rhombohedral WS2, free-standing 2D crystal, 2-layer slab; rev-vdW-DF2; computed smallest direct gap 1.840 eV; vs experimental value: bulk WS2 (3R, R3m): smallest direct gap 2.06 eV (77 K, A exciton transition energy, exciton binding not added)
MgCdS2, (11-20)-oriented film, around 8 Å thick, {110} surface in the parent cubic setting; HSE06@PBE; computed smallest direct gap 3.396 eV
InI(001) slab (Cmcm, No. 63), 9.3 Å slab; PBEsol; computed smallest direct gap 1.573 eV
MgAgAs-type HfNiSn; PW91; computed smallest direct gap 1.156 eV
half-Heusler TiPtGe (F-43m, No. 216); PBE+rVV10L; computed smallest direct gap 1.720 eV
MgF2 (Pa-3), (001) surface, 10.0 Å film; PBE0@PBE; computed smallest direct gap 8.443 eV; vs experimental value: bulk MgF2 (P42/mnm): band gap 12.0 eV
Al5P3As2 (R3m, No. 160); HSE03; computed smallest direct gap 2.726 eV
ZnCdO2, (110) film, about 9 Å thick ({100} on the underlying cubic axes), with Sr for the outermost Cd; HSE03; computed smallest direct gap 1.860 eV
wurtzite AlP(10-10) slab, 16.7 Å slab; PBEsol; computed smallest direct gap 1.831 eV; vs experimental value: bulk AlP (phase not stated): smallest direct gap 3.62 eV (77 K)
Al6P3As2Sb(100) slab (C2, No. 5), 12.0 Å slab; LAK; computed smallest direct gap 1.397 eV
Na3AlGeSe(010) slab (Ima2, No. 46), 20.6 Å slab; HSE06@PBE; computed smallest direct gap 1.194 eV
Sn3GeSe4 (Cm), sheet, 2 layers; r2SCAN+rVV10 (remark: doubtful: the gap is so narrow that the bands may be crossed or inverted); computed smallest direct gap 0.316 eV
Sb2Se2Te (R-3m, No. 166), free-standing 2D crystal, 3-layer slab; revPBE+D3(BJ); computed smallest direct gap 0.335 eV
Al2NP(11-20) slab (R3m, No. 160), 6.9 Å slab; PBE; computed smallest direct gap 1.372 eV
AgCuIn2S4(100) slab (I-4, No. 82), 14.0 Å slab; HSE06; computed smallest direct gap 1.863 eV
K5Ba2Sb3(100) slab (I4/mmm, No. 139), 5.8 Å slab; r2SCAN+D3(BJ)-ATM; computed smallest direct gap 0.893 eV